DFT results

crystal; space group; method; remark; result
Rb6ICl5; P-62m; PET-OMAD-S (machine-learned potential); -; "GH 6.57 GPa; modulus of elasticity (Hill average) 17.11 GPa; highest zone-center phonon frequency of the computed cell 132.3 cm⁻¹; alloy formation enthalpy from the P63/mmc parent compounds RbI and RbCl 12.99 meV per atom; Poisson's ratio (Voigt–Reuss–Hill average) 0.302; aggregate compressional wave velocity VP 2.756 km/s"
CdMg₂Se₄Zn; Cm; MACE-MPA-0 (machine-learned potential); -; "GH 17.71 GPa; modulus of elasticity (Hill average) 47.08 GPa; highest zone-center phonon frequency of the computed cell 265.3 cm⁻¹; alloy formation enthalpy from the Cm parent compounds Cd₃ZnSe₄ and Mg₃ZnSe₄ 5.521 meV per atom; Poisson's ratio (Voigt–Reuss–Hill average) 0.329; aggregate compressional wave velocity VP 4.091 km/s"
Ti2Pt; I4/mmm; PET-OMat-S (machine-learned potential); -; "GH 59.73 GPa; modulus of elasticity (Hill average) 158.4 GPa; elastic tensor component C11 210.5 GPa; elastic tensor component C12 153.7 GPa; elastic tensor component C13 110.0 GPa; elastic tensor component C33 204.0 GPa"
Cl₆CsInNa₂; R3; PET-OMAD-S (machine-learned potential); -; "GH 7.33 GPa; modulus of elasticity (Hill average) 19.03 GPa; elastic tensor component C11 24.54 GPa; elastic tensor component C12 10.91 GPa; elastic tensor component C13 9.89 GPa; elastic tensor component C33 31.21 GPa"
lithium aluminum disulfide; P-4m2; DFT (LDA); -; "GH 21.67 GPa; modulus of elasticity (Hill average) 57.48 GPa; elastic tensor component C11 117.3 GPa; elastic tensor component C12 18.41 GPa; elastic tensor component C13 39.19 GPa"
Cd5SSe3Te; Imm2; Stillinger-Weber (force field); -; "GH 29.06 GPa; modulus of elasticity (Hill average) 73.40 GPa; Poisson's ratio (Voigt–Reuss–Hill average) 0.263; aggregate compressional wave velocity VP 4.004 km/s; isotropic aggregate VS 2.271 km/s; Debye temperature derived from elastic moduli 246.8 K"
MnNi₂Pt₂; C2/m; SevenNet-0 (machine-learned potential); not the ground state; "GH 40.04 GPa; modulus of elasticity (Hill average) 110.1 GPa; Poisson's ratio (Voigt–Reuss–Hill average) 0.375; aggregate compressional wave velocity VP 3.760 km/s; isotropic aggregate VS 1.683 km/s; Debye temperature derived from elastic moduli 239.1 K"
LuNb₂O₈Y; Cm; MACE-MPA-0 (machine-learned potential); -; "GH 38.61 GPa; modulus of elasticity (Hill average) 105.3 GPa; Poisson's ratio (Voigt–Reuss–Hill average) 0.364; aggregate compressional wave velocity VP 5.929 km/s; isotropic aggregate VS 2.743 km/s; Debye temperature derived from elastic moduli 368.3 K"
BCo₃Hf; Pm-3m; DFT-PBEsol; -; "GH 114.7 GPa; modulus of elasticity (Hill average) 296.4 GPa; elastic tensor component C11 465.5 GPa; elastic tensor component C12 124.2 GPa; elastic tensor component C44 87.45 GPa; Poisson's ratio (Voigt–Reuss–Hill average) 0.292"
AuNb₃Ta; Cmmm; PET-OMat-S (machine-learned potential); -; "GH 36.20 GPa; modulus of elasticity (Hill average) 101.3 GPa; highest zone-center phonon frequency of the computed cell 213.9 cm⁻¹; alloy formation enthalpy from the Fmmm parent compounds Ta₄Au and Nb₄Au -5.387 meV per atom; Poisson's ratio (Voigt–Reuss–Hill average) 0.399; aggregate compressional wave velocity VP 4.238 km/s"
InN₄ScY₂; Pmmm; MACE-MPA-0+D3(BJ) (machine-learned potential); -; "GH 122.8 GPa; modulus of elasticity (Hill average) 298.5 GPa; Poisson's ratio (Voigt–Reuss–Hill average) 0.216; aggregate compressional wave velocity VP 7.422 km/s; isotropic aggregate VS 4.469 km/s; Debye temperature derived from elastic moduli 621.2 K"
ordered Rb₀.₅Li₂.₅Bi; P3m1; DFT-PBEsol; -; "GH 10.14 GPa; modulus of elasticity (Hill average) 25.43 GPa; elastic tensor component C11 49.35 GPa; elastic tensor component C12 11.69 GPa; elastic tensor component C13 3.29 GPa; elastic tensor component C33 28.27 GPa"
GaInLi₂Se₄; I-42m; SevenNet-l3i5 (machine-learned potential); -; "GH 13.87 GPa; modulus of elasticity (Hill average) 36.46 GPa; elastic tensor component C11 45.01 GPa; elastic tensor component C12 31.92 GPa; elastic tensor component C13 23.76 GPa; elastic tensor component C33 45.86 GPa"
LiNOPb; R3m; DFT-PBEsol; -; "GH 29.68 GPa; modulus of elasticity (Hill average) 77.91 GPa; elastic tensor component C11 151.9 GPa; elastic tensor component C12 58.84 GPa; elastic tensor component C13 32.62 GPa; elastic tensor component C33 96.14 GPa"
Mo₅Nb₃; Amm2; PET-OMat-S (machine-learned potential); -; "GH 76.02 GPa; modulus of elasticity (Hill average) 204.6 GPa; Poisson's ratio (Voigt–Reuss–Hill average) 0.346; aggregate compressional wave velocity VP 5.836 km/s; isotropic aggregate VS 2.835 km/s; Debye temperature derived from elastic moduli 371.4 K"
Ba4SnP; P4/mmm; PET-MAD-S 1.6 (machine-learned potential); -; "GH 9.10 GPa; modulus of elasticity (Hill average) 24.47 GPa; elastic tensor component C11 39.00 GPa; elastic tensor component C12 24.20 GPa; elastic tensor component C13 15.01 GPa; elastic tensor component C33 50.36 GPa"